First-principles data

## uncovered cubic TaN(100) in a distorted form, MoO2Cl2 adsorbed on a full inhibitor layer of aniline (bound by aniline → C6H6N* + ½ H2; 3.9 per nm²), 1.54 nm² supercell
optB88-vdW//r²SCAN+rVV10 results
remark: not checked against measurements; its electronic state is in doubt; the adsorbed precursor is ionized, so this holds only at about one per cell; the ideal slab's distortion is peculiar to this cell
energy change on adsorption of the intact molecule (negative if bound): -1.40 eV

## bare Co(0001), reaction CoCp2 → Co(C5H5)* + C5H5* (CoCp2 = bis(cyclopentadienyl)cobalt) at a full inhibitor layer of butanethiol (bound by BuSH → C4H9S* + ½ H2; 6.1 per nm²), less one molecule per cell,, 1.47 nm² cell, gas at 10 Pa
transition-state theory on optB88-vdW//r²SCAN+rVV10 results
remark: not checked against measurements; a surface atom is drawn up, over an unknown barrier; from a constrained structure, not a true saddle; its electronic state is in doubt; the inhibitors move aside, over an unknown barrier; with estimated vibrations
log10 of the surface reaction rate constant relative to the adsorbed state, k in s⁻¹, T = 250 °C: -30.0

## amorphous TiO2 with 4.1 OH per nm², reaction Mo(C6H6)2 → Mo(C6H6)* + C6H6, 1.46 nm² cell, gas at 10 Pa
transition-state theory on HSE06-D3(BJ)//r²SCAN+rVV10 results
remark: r2SCAN+rVV10 missed its lab check on sticking probabilities; a lower path may exist; a spin crossing wasn't calculated; a structure isn't fully relaxed; one patch of a glass that a learned potential made; the saddle covers only part of the step; the saddle may be that of another motion
base-10 logarithm of the reactive sticking coefficient, 250 °C: -1.0

## Ge(100)-2×1:H, with a single H on every dimer atom, reaction Mo(CO)6 → Mo(CO)5* + CO, 1.28 nm² supercell
r²SCAN+rVV10 results
remark: not checked against measurements
energy change of reaction from isolated reactants to adsorbed products: 0.47 eV
ΔE$_{r}$ for non-interacting reactants going to non-interacting products: 0.52 eV
energy required to desorb the gaseous product: 0.05 eV

## Mo (110), bare, reaction Mo(CO)6 → Mo(CO)5* + CO* at a full inhibitor layer of trimethylamine (bound by NMe3 → C3H8N* + ½ H2; 3.3 per nm²), 10 Pa gas pressure, 1.54 nm² cell
transition-state theory on optB88-vdW//r²SCAN+rVV10 results
remark: not checked against measurements; from a constrained structure, not a true saddle; the rate leaves out the wait in a deeper state, so may be far too fast; the top may be a constrained point on the way into the layer; the top may be too high; with estimated vibrations
log10 of the surface reaction rate constant relative to the adsorbed state, k in s⁻¹, T = 250 °C: 5.9
log10(k_−1/s⁻¹) for the reverse step at 250 °C: -5.3
base-10 logarithm of the reactive sticking coefficient, 250 °C: -5.1

## bare W(110), dimethylbis(methylcyclopentadienyl)hafnium adsorbed on a full inhibitor layer of acetylacetone (enol) (bound by Hacac → C5H7O2* + ½ H2; 2.7 per nm²), less one molecule per cell,, 1.48 nm² cell
rev-vdW-DF2//r²SCAN+rVV10 results
remark: not checked against measurements
energy change on adsorption of the intact molecule (negative if bound): -1.23 eV

## OH-terminated amorphous HfO$_{2}$ (6.7 OH nm⁻²), reaction [C8H17O3P]H* + Hf(NMe2)4 → [C8H17O3P]Hf(NMe2)3* + HNMe2 (Hf(NMe2)4 = tetrakis(dimethylamido)hafnium) at a full inhibitor layer of octylphosphonic acid (bound by OctPO3H2 + OH* → PC8H17O3* + H* + H2O; 5.0 per nm²), less one molecule per cell,, 1.19 nm² supercell
r²SCAN+rVV10 results
remark: not checked against measurements; from a constrained structure, not a true saddle; one patch of a glass that a learned potential made; the reference layer relaxed to a lower form
apparent activation energy relative to the separated reactants: 3.58 eV
surface reaction barrier starting from the adsorbed state: 4.31 eV

## clean (100)-oriented TiN surface, Mo(CO)6 adsorbed on a full inhibitor layer of 2,2,6,6-tetramethyl-3,5-heptanedione (enol) (bound by Hthd → C11H19O2* + ½ H2; 1.7 per nm²), less one molecule per cell,, 1.78 nm² supercell
rev-vdW-DF2//r²SCAN+rVV10 results
remark: not checked against measurements; its electronic state is in doubt
energy change on adsorption of the intact molecule (negative if bound): -1.07 eV